Crystal & Symmetry & Theory & Mean separation ⟨d⟩ between chlorine and its 2 closest neighbors [Å] \\
\hline
monoclinic PtBrCl$_{2}$ & C2/c & r²SCAN & 2.485 \\
orthorhombic Cs$_{2}$Ca$_{2}$H$_{2}$Cl$_{3}$F & Fmmm & HSE & 2.777 \\
triclinic TiAlBr$_{5}$Cl & P1 & r²SCAN & 2.415 \\
Ag3Cl5 & C2/m & r²SCAN & 2.486 \\